Computed values

[HSE06] V_Si near the Si3N4/Si(001) interface, 5.5 Å into Si from interface 2, 4-fold Si-coordinated site (remark: one site in one model; shallow levels aren't counted): thermodynamically stable charge state with the Fermi level at the Si valence band maximum = 0.00 e, stable charge state with the Fermi level at the conduction band minimum of Si = -1 e